Calculated properties

Crystal	Space group	System	Method	Remark	Result
trigonal NbWS2Se2	No. 156	Cl on the Se site (next to 3 Nb), 25% Cl	DFT (r2SCAN)	-	density of states within about 0.4 eV of the Fermi level 0.187 states/eV per atom
Hf3TiN4	Pm-3m	Nb substituting for Ti, 1 in 4	DFT (PBEsol)	-	density of states within about 0.4 eV of the Fermi level 0.358 states/eV per atom
A15 Ta3Ge	No. 223	neutral Ge antisite on the Ta site, 32-atom cell	DFT (r2SCAN)	-	density of states within about 0.4 eV of the Fermi level 0.636 states/eV per atom
orthorhombic Ti2SeS	No. 44	-	GFN1-xTB (tight binding)	-	density of states within about 0.4 eV of the Fermi level 3.135 states/eV per atom
orthorhombic FeAl6	No. 63	neutral Fe vacancy defect, 28-atom cell	DFT (PBEsol)	-	density of states within about 0.4 eV of the Fermi level 0.415 states/eV per atom
trigonal Si6CGe5	No. 156	neutral Ge vacancy defect (site 4 of 5), 36-atom cell	GFN1-xTB (tight binding)	-	density of states within about 0.4 eV of the Fermi level 0.284 states/eV per atom
trigonal Ti3Ir3GeSi2	No. 143	neutral Ir antisite on the Si site (next to 6 Ir and 3 Ti), 27-atom cell	vdW-DF-C09	-	density of states within about 0.4 eV of the Fermi level 0.583 states/eV per atom
L10 AuCu	P4/mmm	Ag substituting for Cu, 6.25% Ag	revPBE	-	density of states within about 0.4 eV of the Fermi level 0.277 states/eV per atom
trigonal W3MoB8	No. 156	-	RPBE	-	density of states within about 0.4 eV of the Fermi level 0.288 states/eV per atom
hexagonal SrPd5	No. 191	La on the Sr site, 16.7% La	DFT (PBEsol)	-	density of states within about 0.4 eV of the Fermi level 0.819 states/eV per atom
tetragonal RuRhAl2	No. 123	neutral Ru vacancy defect, 32-atom cell	DFT (PBE)	doubtful	density of states within about 0.4 eV of the Fermi level 0.358 states/eV per atom
rhombohedral Lu2Zn17	No. 166	-	BLYP	-	density of states within about 0.4 eV of the Fermi level 0.228 states/eV per atom
hexagonal TaMoS4	No. 187	-	DFT (PBEsol)	-	density of states within about 0.4 eV of the Fermi level 0.329 states/eV per atom
trigonal CdCu3O4	No. 156	neutral Cu vacancy defect (site 3 of 3), 32-atom cell	PBE+D3(BJ)	-	density of states within about 0.4 eV of the Fermi level 0.840 states/eV per atom; spin polarisation near the Fermi level -27.89 %; net spin moment of the cell 8.871 μB; largest spin moment on one atom 0.520 μB
monoclinic CoNiSi4	No. 12	-	DFT (r2SCAN)	-	density of states within about 0.4 eV of the Fermi level 0.166 states/eV per atom
tetragonal Si3C	No. 115	P on the Si site (next to 2 C), 8.33% P	DFT (PBEsol)	-	density of states within about 0.4 eV of the Fermi level 0.161 states/eV per atom
rhombohedral Hf2TaWC3	No. 160	Zr on the Ta site, 1 in 4	DFT (PBE)	-	density of states within about 0.4 eV of the Fermi level 0.445 states/eV per atom
CaCu5-type GdCo5	-	La on the Gd site, 1 in 6	DFT (PBEsol)	not the ground state	density of states within about 0.4 eV of the Fermi level 1.453 states/eV per atom; spin polarisation near the Fermi level -64.23 %; net spin moment of the cell 76.2 μB; largest spin moment on one atom 6.773 μB
trigonal NbWS3Se	No. 156	-	GFN1-xTB (tight binding)	-	density of states within about 0.4 eV of the Fermi level 0.530 states/eV per atom
tetragonal Mo2CuNiAl8	No. 123	-	DFT-LDA	-	density of states within about 0.4 eV of the Fermi level 0.190 states/eV per atom
cubic MoRu2Al	No. 225	Si on the Al site, 1 in 8	AM05	-	density of states within about 0.4 eV of the Fermi level 0.768 states/eV per atom
rhombohedral BiInAsSb	No. 160	neutral As antisite on the Bi site, 28-atom cell	DFT (PBE)	-	density of states within about 0.4 eV of the Fermi level 0.534 states/eV per atom
rhombohedral EuAg4Sb2	No. 166	-	DFT (PBE)	doubtful	density of states within about 0.4 eV of the Fermi level 0.555 states/eV per atom; spin polarisation near the Fermi level 70.02 %
orthorhombic Co3NiB2	No. 42	-	DFT (PBEsol)	-	density of states within about 0.4 eV of the Fermi level 1.077 states/eV per atom; spin polarisation near the Fermi level -38.97 %; largest spin moment on one atom 0.735 μB